Calculations on the gas-phase reaction Mo(acac)3 → Mo(acac)2(CH3) + CH3C(O)CHCO (acac: acetylacetonate) with optB88-vdW//PBE0-D3(BJ) (remark: not checked against measurements) yield a reaction enthalpy at 298 K of 302.9 kJ/mol.
With HSE06 (relaxed in HSE06), we obtain for a single O2 molecule in an interstitial position in amorphous 2:1 Ga-Zn oxide (at a site beside a void where it rests at charge 0 as a triplet O2 molecule, with O bonded to Zn at 2.34 Å, and O bonded to no metal, Fermi level at the conduction band minimum, against O2 gas) (remark: a learned potential made the glass; not checked against measurements, and a related check on crystals missed; without dispersion; one site in one model) a formation energy (charge -1) of -0.01 eV and a formation energy (charge -2) of -0.71 eV.
Calculations on an O atom (bonded to 2 In and 1 Ga; 3.26 Å from the defect) at an O vacancy holding one H (charge +1; as H on metal; the missing O was bonded to 2 In and 1 Ga; nearest metals Ga at 1.9 Å, In at 2.0 Å, In at 2.1 Å, Ga at 3.4 Å and In at 3.6 Å) in amorphous In-Ga oxide (In:Ga = 2:1) with r2SCAN meta-GGA (remark: not checked against measurements; a learned potential made the glass; without the cell's charged background, about 0.2 eV higher per unit of positive charge; with the core hole its sign may differ) yield an initial-state O 1s binding-energy shift (relative to its element's mean in the defect-free film) of 0.14 eV and an initial-state O 1s binding-energy shift (relative to the same atom without the defect) of 0.07 eV.
Calculations on a Co substitutional on In (CoIn) in AlIn3As4 (P-43m) (an ordered alloy) with HSE06 hybrid DFT (remark: this charge state isn't settled) yield a distance from the Co atom to its nearest neighbour, As (charge -1) of 2.46 Å and a displacement of the Co atom from the lattice site (charge -1) of 0.00 Å.
With PBE0-D3(BJ) on r2SCAN+rVV10 geometries, we obtain for the reaction Ge-S + H2O → Ge-OH + H-S of one molecule with one Ge-S bond in amorphous-phase GeS2 (at one 2.15 Å bond picked for a low transition state, with the attacked Ge bonded to 3 S, and the leaving S to 2 Ge at an angle of 105° to the bond) (remark: not checked against measurements; a learned potential made the glass) an energy of the molecule beside the bond before it reacts (relative to the free gas and the empty glass) of -1.41 eV.
With r2SCAN meta-GGA, we obtain for an O atom (bonded to 2 Ga and 1 Zn; 2.37 Å from the defect) at an O vacancy holding two H (charge +2; as one H on metal and a hydroxyl; the missing O was bonded to 1 In and 2 Ga; nearest metals Ga at 1.7 Å, In at 2.2 Å, Ga at 2.5 Å, Zn at 3.0 Å and Ga at 3.5 Å) in low-density a-InGaZnO4 model with ρ = 5.53 g·cm⁻³ (remark: not checked against measurements; a learned potential made the glass; without the cell's charged background, about 0.2 eV higher per unit of positive charge; with the core hole its sign may differ) an initial-state O 1s binding-energy shift (relative to its element's mean in the defect-free film) of 0.39 eV and an initial-state O 1s binding-energy shift (relative to the same atom without the defect) of 0.21 eV.
Calculations on a freestanding 1.88 nm (110) film of ScAl3 (Pm-3m) (13 atomic layers, both faces Al-terminated, 300 K, current along [1-10]) with r2SCAN meta-GGA (remark: not checked against measurements) yield a ballistic conductance per width (Fermi level shifted by -0.2 eV) of 9.20 G₀/nm, a ballistic conductance per width (Fermi level shifted by -0.1 eV) of 9.61 G₀/nm, a ballistic conductance per width (Fermi level shifted by +0.1 eV) of 9.94 G₀/nm and a ballistic conductance per width (Fermi level shifted by +0.2 eV) of 10.2 G₀/nm.
With r2SCAN+rVV10, we obtain for tetrakis(dimethylamido)hafnium adsorbed on a full inhibitor layer of trimethoxy(propyl)silane (bound by Si(nPr)(OMe)3 → SiC5H13O2* + CH2O* + ½ H2; 2.0 per nm²) on bare W(110) (1.48 nm² cell) (remark: the inhibitors move aside, over an unknown barrier) a shortest distance from the molecule's H to an inhibitor's H of 2.02 Å, a height of the precursor's Hf above the undisturbed layer's top heavy atom of 1.0 Å and a net Bader charge of the adsorbed molecule of 0.01 e.